First-principles data

Q: What does r²SCAN on HSE06 geometries give for a substitutional Zn impurity at the Ge site in rutile germanium dioxide in P4<sub>2</sub>/mnm (defect charge +1, spin quantum number 3/2, local symmetry approx. C2h)?
A: The integrated spin density summed over all Ge sites is -0.09 electrons, the integrated spin density summed over all O sites is 2.91 electrons and the integrated spin density summed over all Zn sites is 0.18 electrons.

Q: What does DD-PBE0 on HSE06 geometries give for a complex of a substitutional Ge impurity at the Zr site and a substitutional Hf impurity at the Zr site in monoclinic zirconia (q = -1, S = 1/2, approximately C1 symmetry) (remark: this charge is never the stable one)?
A: The integrated spin density summed over all Ge sites is 0.48 electrons, the integrated spin density summed over all Hf sites is 0.00 electrons, the integrated spin density summed over all O sites is 0.47 electrons and the integrated spin density summed over all Zr sites is 0.05 electrons.

Task: estimate the HSE06 result for S on Ge's site next to interstitial O in diamond-cubic Ge in Fd-3m (at the measured lattice, charge +1, spin 1/2, about C1 symmetry).
Answer: integrated spin density summed over all Ge sites 0.91 electrons, integrated spin density summed over all O sites 0.01 electrons and integrated spin density summed over all S sites 0.08 electrons

Task: estimate the HSE06 result for a substitutional Zn impurity at the Si site in zinc-blende Si<sub>0.5</sub>Ge<sub>0.5</sub> in F-43m (spin-1/2 center in the ordered alloy, -1 charge state, symmetry close to Cs) (remark: probably depends on the cell's size).
Answer: integrated spin density summed over all Ge sites 0.58 electrons, integrated spin density summed over all Si sites 0.33 electrons and integrated spin density summed over all Zn sites 0.09 electrons